Simulation summary

Crystal  Symmetry  Theory  Real part of the dielectric function at 633 nm  Imaginary dielectric function ε$_{2}$(633 nm)
Fe$_{4}$MgCu$_{3}$O$_{12}$  Im-3  r2SCAN+U  4.3  6.3
Sc$_{6}$SiAs$_{2}$Se$_{3}$  C2/m  r2SCAN meta-GGA  6.5  10
Pd$_{7}$Zr  I4/mmm  r2SCAN meta-GGA  -4.2  33
GaTa$_{4}$SiC$_{2}$  P-6m2  r2SCAN meta-GGA  -0.41  22
In$_{3}$Pd  Pnma  r2SCAN meta-GGA  -20  28
Y2Ni2B2CN  P4mm  r2SCAN meta-GGA  1.2  13
Al$_{8}$Zn$_{2}$Cu$_{3}$  Cmmm  r2SCAN meta-GGA  6.6  44
Zn$_{16}$Ti  Cmcm  r2SCAN meta-GGA  -8.0  42
GaLaBa  P4/nmm  r2SCAN meta-GGA  0.63  16
MgSr$_{2}$  I4/mmm  r2SCAN meta-GGA  -7.0  6.0
AuPt$_{2}$Ba$_{4}$  I-42d  r2SCAN meta-GGA  -5.2  6.3
Cu$_{4}$La$_{3}$P$_{4}$F$_{2}$  I4/mmm  r2SCAN meta-GGA  11  15